Calculated properties

Within HSE, C on Si's site near the interface of nitrided SiO2 on the polar faces of 4H-SiC (0.7 Å into the 4H-SiC from interface 1, the Si face, (0001), of 4H-SiC against nitrided SiO2, at a site bonded to 3 C + 1 N) (remark: one site in one model; one charge is only metastable; this method missed its lab check) is found to have a vertical +2-to-+1 level measured from the valence band maximum of 4H-SiC of 0.00 eV, a relaxation energy after the vertical transition from charge +2 to +1 of 0.45 eV and a configuration-coordinate difference ΔQ between the +2 and +1 charge states of 1.0 amu^½ Å.